Calculated properties

When an In atom (bonded to 5 O; 3.74 Å from the defect) at an O vacancy holding one H (charge -1; as H on metal; the missing O was bonded to 2 In and 1 Ga; nearest metals Ga at 1.9 Å, In at 2.0 Å, In at 3.1 Å, Zn at 3.1 Å and In at 3.8 Å) in low-density amorphous structure of InGaZnO4 at 4.75 grams per cubic centimetre is calculated with r2SCAN (remark: such values missed their lab check, which had only other elements; a learned potential made the glass; it may ionize in a larger cell; metals trap two of the electrons, and in HSE06 such forms are almost never as stable as charge +1), the ¹¹⁵In quadrupolar coupling constant C_Q is 121 MHz and the electric field gradient asymmetry parameter is 0.57.